DFT results

interstitially incorporated Pt in amorphous Si2N2O, charge state q = 0, lowest-energy site per supercell, averaged over supercells by r2SCAN (remark: this method missed its lab check; a learned potential made the glass; the guest binds to a flaw of the glass in some cells) -> distance from Pt to its nearest atom 2.10 Å